First-principles data

first transition state in the aqueous cleavage of the Si-N bond of Si(NH2)3-NHSiH3 (a cluster model of silicon nitride) by HF with HCl, 3 further explicit waters, etchant at 1 mol/L, its parts already together, associative path; at this point: Si-F forms; B3LYP-D4/C-PCM; d(Si–N) for the bond to the leaving group 1.681 Å; imaginary frequency magnitude 142 cm^-1; incipient Si–F bond length 2.392 Å; ∠(incoming group···central atom–leaving group) 79 deg
fourth transition state in the aqueous cleavage of the Si-N bond of Si(NH2)2(OH)-NHSiH3 (a cluster model of silicon nitride) by water, 3 further explicit waters, in pure water, associative path; at this point: H transfer; B3LYP-D4/C-PCM; d(Si–N) for the bond to the leaving group 2.046 Å; imaginary frequency magnitude 811 cm^-1
fourth intermediate in the aqueous cleavage of the Si-N bond of Si(NH2)(OH)2-NHSiH3 (a cluster model of silicon nitride) by OH⁻, 3 further explicit waters, etchant at 1 mol/L, associative path; at this point: adduct; B3LYP-D4/C-PCM; d(Si–N) for the bond to the leaving group 2.069 Å
first transition state in the aqueous cleavage of the Si-N bond of Si(OH)3-NHSiH3 (a cluster model of silicon nitride) by water (helped by NH4⁺), 3 further explicit waters, etchant at 1 mol/L, associative path; at this point: Si-O forms and H transfer; B3LYP-D4/C-PCM; d(Si–N) for the bond to the leaving group 1.931 Å; imaginary frequency magnitude 791 cm^-1; incipient Si–O bond length 2.080 Å; ∠(incoming group···central atom–leaving group) 176 deg
the fourth intermediate in the aqueous cleavage of the Si-N bond of Si(NHSiH3)(NH2)2-NHSiH3 (a cluster model of silicon nitride) by HF with H3O⁺, 3 further explicit waters, etchant at 1 mol/L, its parts already together, associative path; at this point: adduct; B3LYP-D4/C-PCM; d(Si–N) for the bond to the leaving group 1.982 Å
aqueous species Si(NH2)3–NHSiF3, before any attack on the bond shown by the dash; B3LYP-D4/C-PCM; d(Si–N) for the bond to the leaving group 1.757 Å
gas-phase reaction Si(CH3)3(OCH3) + cyclo[NHSiH2NHSiH2] → Si(CH3)3(cyclo[NSiH2NHSiH2]) + CH3OH, second reactant: a molecular model of a silazane ring of two Si; surface modeled: silicon nitride; ωB97X-D3(BJ); length of the newly formed Si–N bond in the first product 1.73 Å; Mayer's bond order for the new silicon-nitrogen bond in the first-listed product 1.06; Hirshfeld atomic charge of the silicon at the reaction centre in the first product 0.43 e; H-O bond length in the second product (bond formed by the reaction) 0.96 Å; Mayer bond order of the new H-O bond in the second product 0.98
intermediate in the aqueous cleavage of the Si-N bond of Si(OH)2-NH in the ring Si(OH)2NH(SiH2NH) (a cluster model of silicon nitride) by OH⁻, 3 further explicit waters, etchant at 1 mol/L, associative path; at this point: adduct; B3LYP-D4/C-PCM; d(Si–N) for the bond to the leaving group 1.956 Å
the first transition state in the aqueous cleavage of the Si-N bond of Si(NH2)3-NHSiF3 (a cluster model of silicon nitride) by water, 3 further explicit waters, in pure water, associative path; at this point: Si-O forms; B3LYP-D4/C-PCM; d(Si–N) for the bond to the leaving group 1.722 Å; imaginary frequency magnitude 95 cm^-1; incipient Si–O bond length 2.487 Å; ∠(incoming group···central atom–leaving group) 82 deg
gas-phase reaction Si(CH3)2(N(CH3)2)2 + SiH3NHSiH3 → Si(CH3)2(N(CH3)2)(N(SiH3)2) + HN(CH3)2, second reactant: a molecular model of an imide bridge; surface modeled: silicon nitride; ωB97X-D3(BJ); R_Si–N (reacting bond in reactant 1) 1.73 Å; Si–N Mayer bond order in the first reactant (reacting bond) 1.09; net charge on the Si atom in reactant 1 by Hirshfeld partitioning 0.43 e; bond distance d(H–N) (reactant 2, reacting bond) 1.01 Å; Mayer bond order (MBO) of the reactive H–N bond in the second reactant 0.91
third intermediate in the aqueous cleavage of the Si-N bond of Si(NH2)F2-NHSiH3 (a cluster model of silicon nitride) by F⁻, 3 further explicit waters, etchant at 1 mol/L, associative path; at this point: adduct; B3LYP-D4/C-PCM; d(Si–N) for the bond to the leaving group 1.722 Å; Si–O distance to the incoming group 1.655 Å; angle of the new bond relative to the bond to the leaving group 124 deg
the second intermediate in the aqueous cleavage of the Si-N bond of Si(NH2)2(OH)-N(SiH3)2 (a cluster model of silicon nitride) by H3PO4, 3 further explicit waters, etchant at 1 mol/L, associative path; at this point: adduct; B3LYP-D4/C-PCM; d(Si–N) for the bond to the leaving group 2.035 Å
eighth transition state in the aqueous cleavage of the Si-N bond of Si(NH2)F2-NHSiH3 (a cluster model of silicon nitride) by water (helped by H3PO4), 3 further explicit waters, etchant at 1 mol/L, associative path; at this point: Si-N breaks; B3LYP-D4/C-PCM; d(Si–N) for the bond to the leaving group 3.287 Å; imaginary frequency magnitude 69 cm^-1
fourth intermediate in the aqueous cleavage of the Si-N bond of Si(NH2)2(OH)-NHSiH3 (a cluster model of silicon nitride) by two HF, 3 further explicit waters, etchant at 1 mol/L, its parts already together, associative path; at this point: adduct; B3LYP-D4/C-PCM; d(Si–N) for the bond to the leaving group 1.972 Å
the intermediate in the aqueous cleavage of the Si-N bond of SiCl(OH)2-NHSiH3 (a cluster model of nitride with leftover Cl) by F⁻, 3 further explicit waters, etchant at 1 mol/L, associative path; at this point: adduct; B3LYP-D4/C-PCM; d(Si–N) for the bond to the leaving group 1.729 Å; Si–F distance to the incoming group 1.708 Å; angle of the new bond relative to the bond to the leaving group 92 deg
first intermediate in the aqueous cleavage of the Si-N bond of Si(NHSiH3)(OH)2-NHSiH3 (a cluster model of silicon nitride) by HF with H3O⁺, 3 further explicit waters, etchant at 1 mol/L, its parts already together, associative path; at this point: adduct; B3LYP-D4/C-PCM; d(Si–N) for the bond to the leaving group 1.721 Å; Si–F distance to the incoming group 1.733 Å; angle of the new bond relative to the bond to the leaving group 91 deg
intermediate 2 of the Si(OH)3-NHBH2 + HF2⁻ reaction in water (Si–N scission, cluster model of SiBN), 3 further explicit waters, etchant at 1 mol/L, associative path; at this point: adduct; B3LYP-D4/C-PCM; d(Si–N) for the bond to the leaving group 2.025 Å; Si–F distance to the incoming group 1.700 Å; angle of the new bond relative to the bond to the leaving group 179 deg
sixth transition state in the aqueous cleavage of the Si-N bond of Si(NH2)2F-N(SiH3)2 (a cluster model of silicon nitride) by H3PO4, 3 further explicit waters, etchant at 1 mol/L, associative path; at this point: Si-N breaks; B3LYP-D4/C-PCM; d(Si–N) for the bond to the leaving group 2.738 Å; imaginary frequency magnitude 54 cm^-1
first-formed intermediate of the etch step in which aqueous HF2⁻ breaks the Si-N linkage of the silicon nitride model compound Si(NH2)(OH)2-N(SiH3)2, 3 further explicit waters, etchant at 1 mol/L, associative path; at this point: adduct; B3LYP-D4/C-PCM; d(Si–N) for the bond to the leaving group 1.751 Å; Si–F distance to the incoming group 1.714 Å; angle of the new bond relative to the bond to the leaving group 92 deg
fifth transition state in the aqueous cleavage of the Si-N bond of Si(NH2)2(OH)-NHSiH3 (a cluster model of silicon nitride) by two HF, 3 further explicit waters, etchant at 1 mol/L, its parts already together, associative path; at this point: H transfer; B3LYP-D4/C-PCM; d(Si–N) for the bond to the leaving group 1.998 Å; imaginary frequency magnitude 1001 cm^-1
first intermediate in the aqueous cleavage of the Si-N bond of Si(NH2)3-NHCH3 (a cluster model of SiCN) by HF with H3O⁺, 3 further explicit waters, etchant at 1 mol/L, its parts already together, associative path; at this point: adduct; B3LYP-D4/C-PCM; d(Si–N) for the bond to the leaving group 1.877 Å; Si–O distance to the incoming group 1.815 Å; angle of the new bond relative to the bond to the leaving group 88 deg
first transition state in the aqueous cleavage of the Si-N bond of Si(NH2)3-NH2 (a cluster model of silicon nitride) by HO2⁻ (keeping its O-O bond), 3 further explicit waters, etchant at 1 mol/L, associative path; at this point: Si-O forms; B3LYP-D4/C-PCM; d(Si–N) for the bond to the leaving group 1.723 Å; imaginary frequency magnitude 148 cm^-1; incipient Si–O bond length 2.448 Å; ∠(incoming group···central atom–leaving group) 78 deg
fourth transition state in the aqueous cleavage of the Si-N bond of Si(OSiH3)2(NH2)-NHSiH3 (a cluster model of silicon oxynitride) by HF with H3O⁺, 3 further explicit waters, etchant at 1 mol/L, its parts already together, associative path; at this point: Si-N breaks; B3LYP-D4/C-PCM; d(Si–N) for the bond to the leaving group 3.213 Å; imaginary frequency magnitude 63 cm^-1
the fourth transition state in the aqueous cleavage of the Si-N bond of Si(NH2)3-NHSiH3 (a cluster model of silicon nitride) by OH⁻ with N(CH3)4⁺, 3 further explicit waters, etchant at 1 mol/L, its parts already together, associative path; at this point: H transfer; B3LYP-D4/C-PCM; d(Si–N) for the bond to the leaving group 1.980 Å; imaginary frequency magnitude 156 cm^-1
second transition state for Si–N bond cleavage in the SiCN cluster model Si(CH3)(NH2)2-NHSiH3 by HF and H3O⁺ in aqueous solution, 3 further explicit waters, etchant at 1 mol/L, its parts already together, associative path; at this point: 2 H transfers; B3LYP-D4/C-PCM; d(Si–N) for the bond to the leaving group 1.764 Å; imaginary frequency magnitude 622 cm^-1
the fifth intermediate in the aqueous cleavage of the Si-N bond of Si(NH2)F2-NHSiH3 (a cluster model of silicon nitride) by water (helped by H3PO4), 3 further explicit waters, etchant at 1 mol/L, associative path; at this point: adduct; B3LYP-D4/C-PCM; d(Si–N) for the bond to the leaving group 1.917 Å; Si–O distance to the incoming group 1.625 Å; angle of the new bond relative to the bond to the leaving group 96 deg
the third transition state in the aqueous cleavage of the Si-N bond of Si(NH2)3-NH2 (a cluster model of silicon nitride) by water (helped by acetic acid), 3 further explicit waters, etchant at 1 mol/L, associative path; at this point: H transfer; B3LYP-D4/C-PCM; d(Si–N) for the bond to the leaving group 1.749 Å; imaginary frequency magnitude 602 cm^-1
third transition state for HF-assisted hydrolysis of the Si–N bond in the silicon nitride cluster model Si(NH2)3-NH2 in aqueous solution, 3 further explicit waters, etchant at 1 mol/L, associative path; at this point: 2 H transfers; B3LYP-D4/C-PCM; d(Si–N) for the bond to the leaving group 1.805 Å; imaginary frequency magnitude 546 cm^-1
second transition structure along the aqueous reaction pathway for water-induced Si–N scission in SiCN modeled as a Si(CH3)(NH2)2-NHSiH3 cluster, 3 further explicit waters, in pure water, associative path; at this point: H transfer; B3LYP-D4/C-PCM; d(Si–N) for the bond to the leaving group 1.946 Å; imaginary frequency magnitude 688 cm^-1
second transition state in the aqueous cleavage of the Si-N bond of Si(OSiH3)3-NHSiH3 (a cluster model of silicon oxynitride) by OH⁻, 3 further explicit waters, etchant at 1 mol/L, associative path; at this point: H transfer; B3LYP-D4/C-PCM; d(Si–N) for the bond to the leaving group 1.913 Å; imaginary frequency magnitude 1050 cm^-1
second intermediate minimum on the reaction path for Si–N bond rupture by H2O with H3PO4 assistance in the water-solvated SiN_x model cluster Si(NH2)3-NH2, 3 further explicit waters, etchant at 1 mol/L, associative path; at this point: adduct; B3LYP-D4/C-PCM; d(Si–N) for the bond to the leaving group 1.937 Å; Si–O distance to the incoming group 1.942 Å; angle of the new bond relative to the bond to the leaving group 177 deg
second intermediate in the aqueous cleavage of the Si-N bond of Si(NHSiH3)(NH2)2-NHSiH3 (a cluster model of silicon nitride) by water, 3 further explicit waters, in pure water, associative path; at this point: adduct; B3LYP-D4/C-PCM; d(Si–N) for the bond to the leaving group 2.003 Å; Si–O distance to the incoming group 1.644 Å; angle of the new bond relative to the bond to the leaving group 93 deg